Simulation summary

formula	symmetry	functional	bulk modulus [GPa]
Sr₂ZnNi₂(PO₄)₄	P1	r2SCAN+U	73
Y2ScMg3	P4/mmm	DFT (r2SCAN)	47
MnRh₃Ga₂	P3̄m1	DFT (r2SCAN)	202
La₅Cu₂Al	I4/mcm	DFT (r2SCAN)	41